HSE06 hybrid DFT predicts that the (110) face of Ag2SnTe3 [Cmc2_1, No. 36] (13.5 Å film) has an ionization potential (IP) of 5.44 eV.
GGA-PBEsol gives the neutral tellurium vacancy (V_{Te}) (site 1 of 2) in BaSn5Te6 [C2/m, No. 12] (36-atom cell, from the pure elements) (remark: doubtful) an energy of formation of 1.91 eV.
r2SCAN meta-GGA gives the (0001) face of AmCl3 [P6_3/m, No. 176] (4.1 Å film) a CBM depth below vacuum of 6.18 eV.
HSE06 hybrid DFT gives the (010) face of BeZnSe2 [Pmn2_1, No. 31] (7.6 Å film) an average nearest-neighbor distance of 2.269 Å, a film thickness (nucleus to nucleus) of 5.905 Å and a minimum atomic pair distance r_min of 2.207 Å.
r2SCAN meta-GGA gives the (010) surface of Cd2ZnSe3 [Imm2] (18.9 Å film) a γ_surf of 0.38 J/m2.
HSE06+D3 gives a sheet of SrTl2O2 [R-3m] (3 layers) an average nearest-neighbor distance of 2.545 Å, an out-of-plane distance between the outermost atoms of 24.40 Å and a mean interlayer distance of 9.234 Å.
vdW-DF2 predicts that TlAuI6 [C2/m, No. 12] (remark: doubtful: it includes the strain energy of another functional's geometry) has an E_form of -0.49 eV/atom.
HSE06+D3(BJ) gives a lead-for-antimony substitution (Pb_{Sb}) in SbAs3Te6 [P2_1/m, No. 11] (1 in 4) (remark: doubtful: it includes the strain energy of another functional's geometry) a substitution energy E_sub of -0.21 eV.
PET-OMAD-S (machine-learned potential) predicts that Zr8Au [I4/mmm, No. 139] (remark: doubtful: it relaxed to a cell whose proportions differ from the given one's by over 8%) has a single-crystal elastic constant C44 of 39.54 GPa, a VRH Poisson's ratio of 0.393, a polycrystalline longitudinal sound velocity of 3.912 km s⁻¹, a v_t (polycrystal) of 1.640 km s⁻¹ and an elastic Debye temperature θ_D of 199.4 K.
PET-MAD-S 1.6 (machine-learned potential) gives Ga substituting for Si in W2Si [Fddd] (1 in 12) a substitution energy E_sub of 1.29 eV.
GGA-PBEsol gives the (100) face of HfSnSe2Te2 [C2/m, No. 12] (12.5 Å film) a near-Fermi-level density of states (DOS, window half-width ≈ 0.2 eV) of 0.388 states/eV per atom.
HSE06 hybrid DFT predicts that Mg2ScCu [P4mm, No. 99] has a near-Fermi-level density of states (DOS, window half-width ≈ 0.4 eV) of 0.428 states/eV per atom.